DFT (LDA) gives Al8P3As5 (space group Pm) (remark: doubtful: it includes the strain energy of another functional's geometry) a heat of formation of -0.51 eV per atom.
DFT (r2SCAN) gives InGa2Al3N6 (space group Pm) a heat of formation of -0.99 eV per atom.
DFT (r2SCAN) predicts that CsCl-type cobalt aluminide (remark: doubtful: it includes the strain energy of another functional's geometry) has a heat of formation of -0.56 eV per atom. Measurements on it find a formation enthalpy of -26.4 kcal/mol, or -0.572 eV/atom (CsCl type).
PBE+D3(BJ) predicts that monoclinic TaZr₂HfSe₈ (space group C2/m, #12) has a heat of formation of -1.18 eV per atom.